| Compound | Symmetry | expt. | Functional | Computed band gap [eV] |
|---|---|---|---|---|
| CsZnPO4 | P-3 | - | r2SCAN | 4.92 |
| trigonal HgPbF3 | P-3m1 | - | HSE06 | 3.49 |
| cubic Al3Ir4Fe | Im-3m | - | r2SCAN | 0.00 |
| monoclinic CsSb | P21/c | CsSb (P212121): band gap = 0.8 eV | r2SCAN+rVV10 | 0.80 |
| chalcopyrite CdSiAs2 | I-42d | band gap = 1.6 eV | HSE06 | 1.44 |
| orthorhombic Be2Cu7Y4Si7 | Pmm2 | - | PBE | 0.00 |
| orthorhombic Bi2PtK2 | Cmcm | - | HSE06 | 0.39 |
| monoclinic ordered Na0.5Li0.5AuS2 | C2/m | - | DD-r2SCANH with spin-orbit coupling | 1.19 |